Calculated properties

At the ωB97M-V without VV10//ωB97X-D3(BJ) level, gaseous WF5(OtBu) (name: (tert-butoxo)pentafluorotungsten) (remark: not checked against measurements) shows a mean static electronic polarizability volume α′ of 15.2 Å³.
At the ωB97M-V without VV10//ωB97X-D3(BJ) level, gaseous SiH(OH)3 (name: trihydroxysilane) (remark: not checked against measurements) shows a mean static electronic polarizability volume α′ of 5.58 Å³.
At the ωB97M-V without VV10//ωB97X-D3(BJ) level, gaseous Mo(PhEt) (name: (ethylbenzene)molybdenum) (remark: not checked against measurements) shows a mean static electronic polarizability volume α′ of 19.6 Å³.
According to ωB97M-V without VV10//ωB97X-D3(BJ), gaseous IrCp(NMe3) (name: (cyclopentadienyl)(trimethylamine)iridium) (remark: not checked against measurements) has a mean static electronic polarizability volume α′ of 21.2 Å³.